Simulation summary

HSE06 gives ZnPb3S4 (space group P4/mmm, no. 123) (remark: doubtful: it includes the strain energy of another functional's geometry) an enthalpy of formation of -0.48 eV per atom.
PBEsol predicts that Ti3Zr3CN2 (space group P31m, no. 157) has an enthalpy of formation of -1.08 eV per atom.